[r2SCAN] a-In-Ga-O (cation ratio In:Ga = 2:1), In atom (with a share of the trapped electrons; neighbours O at 2.16, 2.18, 2.25, 2.39 and 2.46 Å; nearest metal In at 2.81 Å; 3.01 Å from the defect) at interstitial H (charge -1; as a hydroxyl; nearest metals Ga at 2.4 Å, In at 2.5 Å, In at 2.6 Å, In at 2.6 Å and In at 2.9 Å) (remark: a learned potential made the glass; it may ionize in a larger cell; metals trap two of the electrons, and in HSE06 such forms are almost never as stable as charge +1): gain of s electrons in the atom's sphere (relative to the same atom without the defect) = 0.07
[r2SCAN] a-In-Ga-O (cation ratio In:Ga = 1:1), In atom (with a share of the trapped electrons; neighbours O at 2.09, 2.13, 2.16 and 2.33 Å; nearest metal In at 3.02 Å; 4.16 Å from the defect) at interstitial H (charge -1; as a hydroxyl; nearest metals Ga at 2.3 Å, In at 2.6 Å, In at 2.7 Å, Ga at 2.7 Å and Ga at 2.7 Å) (remark: a learned potential made the glass; metals trap two of the electrons, and in HSE06 such forms are almost never as stable as charge +1; includes a lasting rearrangement of the glass): gain of s electrons in the atom's sphere (relative to the same atom without the defect) = 0.08
[r2SCAN] amorphous In-Ga oxide (In:Ga = 3:1), In atom (with a share of the trapped electrons; neighbours O at 2.10, 2.15 and 2.21 Å; nearest metal In at 3.07 Å; 2.59 Å from the defect) at interstitial H (charge -1; as a hydroxyl; nearest metals In at 2.6 Å, In at 2.6 Å, In at 2.9 Å, In at 3.2 Å and In at 3.5 Å) (remark: a learned potential made the glass; metals trap two of the electrons, and in HSE06 such forms are almost never as stable as charge +1): gain of s electrons in the atom's sphere (relative to the same atom without the defect) = 0.22
[r2SCAN] amorphous In-Zn oxide (In:Zn = 1:2), Zn atom (with a share of the trapped electrons; neighbours O at 1.96, 2.01 and 2.04 Å; nearest metal In at 2.61 Å; 1.57 Å from the defect) at an O vacancy (charge 0; the missing O was bonded to 1 In and 3 Zn; nearest metals Zn at 1.6 Å, In at 1.6 Å, Zn at 2.2 Å, Zn at 2.8 Å and In at 3.3 Å) (remark: a learned potential made the glass; it may ionize in a larger cell): gain of s electrons in the atom's sphere (relative to the same atom without the defect) = 0.05